With optB86b-vdW, we obtain for ZrSHCl (R3m, #160) an electron effective mass of 0.98 m_e. With r2SCAN+D3(BJ), we obtain for α-N (Pa-3, #205) ([001], [110] shear strain component = +2.25%) an electron effective mass of 1.74 m_e. With MVS, we obtain for Fr2AsOF5 (I4mm, #107) (uniaxial strain ε = -1.6% along [110]) an electron effective mass of 0.69 m_e. Calculations on Mg5Hg3S7Se (P3m1, #156) with DFT (LDA) yield an electron effective mass of 0.14 m_e.